{"compound": "Zr2WMoS8", "space_group": "Pmm2", "system": "neutral F interstitial, 24-atom cell", "method": "r2SCAN+D3(BJ)", "remark": "doubtful: the cell, or its vacuum, may be too small for this result", "maximum host-atom displacement [Å]": 0.751}
{"compound": "Co₆AlGe", "space_group": "P4/mmm", "system": "point defect Co_Ge⁰, relative to the pure elements, supercell of 32 atoms", "method": "PBEsol", "E_f [eV]": 0.93}
{"compound": "Ga2TeS", "space_group": "Cm", "system": "Si substituting for Ga (site 1 of 6), 1 in 18", "method": "PET-OMat-S+D3(BJ) (machine-learned potential)", "ΔE_sub [eV]": 0.66}
{"compound": "HfZrSSe₃", "space_group": "Cm", "system": "ultrathin sheet, 3L", "method": "r2SCAN+D3(BJ)", "mean nearest-neighbor separation [Å]": 2.608, "distance between the outermost atomic planes [Å]": 15.47, "mean interlayer distance [Å]": 6.147}
{"compound": "NbRhAu", "space_group": "I4mm", "system": "(110) face, t_film = 11.9 Å", "method": "r2SCAN", "mean nearest-neighbor separation [Å]": 2.612, "slab thickness d between the centres of the outermost atoms [Å]": 9.833, "shortest interatomic contact [Å]": 2.486}
{"compound": "MgPd5Bi", "space_group": "P4/mmm", "system": "neutral Mg interstitial, 28-atom cell, from the pure elements", "method": "TM", "remark": "doubtful: it includes the strain energy of another functional's geometry", "E_f [eV]": -1.89}
{"compound": "Ti₂Rh₅Si", "space_group": "Pbam", "method": "MS-PBEl", "remark": "doubtful: it includes the strain energy of another functional's geometry", "formation energy from the elements [eV/atom]": -0.94}
{"compound": "Ca₂MnSnSe₄", "space_group": "P2/m", "system": "point defect V_Se⁰ (next to 3 Ca, 2 Mn and 1 Sn), relative to the pure elements, supercell of 32 atoms", "method": "PBEsol", "E_f [eV]": 3.37}
{"compound": "WPd₂Ag", "space_group": "P4/mmm", "system": "point defect Au_Ag, x_Au = 25%", "method": "PBEsol+DMFT", "maximum dynamically screened moment of a d shell in the paramagnetic state [μB]": 0.023, "largest instantaneous d-shell magnetic moment [μB]": 0.764}
{"compound": "NiAgCu₂", "space_group": "R3m", "method": "EAM (force field)", "frequency of the lowest Γ-point optical mode (negative values denote imaginary frequencies) [1/cm]": 53.56}
{"compound": "InGa₄As₄Sb", "space_group": "Imm2", "system": "(100) face, t_film = 8.3 Å", "method": "mTASK", "ionization potential (IP) [eV]": 4.84}
{"compound": "Ta₂ReS₅Se", "space_group": "Cm", "system": "point defect V_Ta⁰, 36 atoms/cell", "method": "HSE06+D3(BJ)", "electronic density of states near the Fermi level (within about 0.4 eV) [states/eV per atom]": 0.330}
{"compound": "ZrRhCuSi₂", "space_group": "I4̄m2", "system": "point defect Zr_Rh⁰, relative to the pure elements, supercell of 25 atoms", "method": "SCAN", "remark": "doubtful: it includes the strain energy of another functional's geometry", "E_f [eV]": 2.37}
{"compound": "LaYAu₂Ge₂", "space_group": "Imm2", "method": "r2SCAN", "calculated band gap Eg [eV]": 0.00}
{"compound": "Co₅Pt₂Pd", "space_group": "Pmm2", "system": "point defect Ga_Pt (next to 6 Co, 4 Pd and 2 Pt), 1 in every 8 substituted", "method": "r2SCAN", "electronic density of states near the Fermi level (within about 0.4 eV) [states/eV per atom]": 0.806, "spin polarisation near the Fermi level [%]": -65.81, "total magnetic moment per cell [μB]": 42.14, "largest atomic spin magnetic moment [μB]": 2.108}
{"compound": "M-type gadolinium tantalate", "system": "point defect Ni_Ta, 1 in every 4 substituted", "method": "r2SCAN", "ΔE_sub [eV]": 11.10}